DFT results

Crystal & Space group & Theory & Remark & E_form [eV atom⁻¹] \\
\hline
Sn3Ge4Te7 & C2/m, monoclinic & PET-MAD-S 1.6 (machine-learned potential) & - & -0.12 \\
CoFeTiO5 & Cm & DFT-r2SCAN & doubtful: it includes the strain energy of another functional's geometry & -2.01 \\